NbSe2, sheet / rev-vdW-DF2 / ΔE_f -0.8 eV per atom
PtPdGeSi (space group Pm), 2 + 2 superlattice / PET-MAD-S 1.6 (machine-learned potential) / volume per atom 16 Å³ per atom
ZrSeTe, free-standing 2D crystal, two layers, turned 180°, Te over a hollow / DFT (LDA) (remark: doubtful: the smearing may have much effect on the result) / calculated lowest direct band-gap energy E_dir 0.456 eV
InAlSbAs (space group P3m1), 2 + 2 superlattice / DFT-r2SCAN / volume per atom 29 Å³ per atom
Tl2O, free-standing 2D crystal, two layers, turned 180°, Tl over a deeper Tl / PBE+D3(BJ) / ionisation energy 4.7 eV
AsSbSe2Te, free-standing 2D crystal, two layers, turned 180°, Se over As / PBE+D3(BJ) / binding energy per unit area between the two layers 0.406 J m⁻²
CuLiAg2Ti4 (space group P4mm), 2 + 2 superlattice / MACE-MPA-0 (machine-learned potential) / volume per atom 17 Å³ per atom
CoMnAs2P2 (space group P2/m), 1 + 1 superlattice / SevenNet-0 (machine-learned potential) / volume per atom 14 Å³ per atom
cubic LaTiO3 (space group Pm-3m) / vdW-DF-cx / density of states N(E) averaged over approximately E_F ± 0.4 eV 0.443 states/eV per atom
PtTe, free-standing 2D crystal, two layers, parallel, Te over Te / WC / density of states N(E) averaged over approximately E_F ± 0.2 eV 0.550 states/eV per atom
Ti2Pt2GeSi (space group P-4m2) / PET-MAD-S 1.6+D3(BJ) (machine-learned potential) / bulk modulus 172 GPa
WSe2, free-standing 2D crystal, two layers, parallel, Se over Se / revPBE / calculated lowest direct band-gap energy E_dir 1.614 eV